DFT results

Compound & Case & Theory & Remark & Stable charge across the gap of Si [e] \\
\hline
Si monovacancy near the interface between HfO$_{2}$ and Si(001) & 0.3 Å into the Si from interface 1, the upper (001) face of Si against HfO2, at a site bonded to 2 O + 2 Si & r2SCAN meta-GGA & one site in one model; shallow levels aren't counted; includes a wider rearrangement of the stack & 0.00 \\
an O vacancy near the interface of SiO2 on Si(110) & 4.7 Å into the amorphous SiO2 from interface 2, at a site bonded to 2 Si & TASK & one site in one model; shallow levels aren't counted & 0.00 \\
an N dangling bond (backed by two Si) near the interface of Si3N4 on Si(001) & 4.2 Å into the amorphous Si3N4 from interface 2 & TASK & one site in one model; shallow levels aren't counted & -1 \\
a regular Si atom (as a self-trapping site) near the interface of HfO2/SiO2 on Si(001) & 0.9 Å into the amorphous SiO2 from interface 3, the second interface of SiO2 with HfO2, at a site bonded to 4 O & HISS & one site in one model; shallow levels aren't counted & 0.00 \\
a Si dangling bond (backed by two N and one O) with added OH near the interface of Si4O5N2 on Si(001) & 1.9 Å into the amorphous Si4O5N2 from interface 1 & HSE06 hybrid DFT & one site in one model; shallow levels aren't counted; a lower structure may be missing & 0.00 \\
a Si dangling bond (backed by two Si and one O) near the interface of Al2O3/SiO2 on Si(001) & 0.6 Å into the Si from interface 1, the upper (001) face of Si against SiO2 & r2SCAN meta-GGA & one site in one model; shallow levels aren't counted & 0.00 \\
V_N near the Si$_{2}$N$_{2}$O/Si(001) interface & Δz = 0.4 Å into Si from interface 2, site with coordination 3 (all Si) & r2SCAN meta-GGA & one site in one model; shallow levels aren't counted & 1 \\